{"formula": "oxygen vacancy (V_O) close to the interface between amorphous HfO2 and amorphous SiO2", "case": "0.3 Å deep in a-HfO2, measured from interface 1", "xc": "r2SCAN", "remark": "one site in one model; a lower structure may be missing; the same calculation in HSE06 missed its lab check", "transition level above valence band of amorphous HfO2 (+2/0) [eV]": 2.38}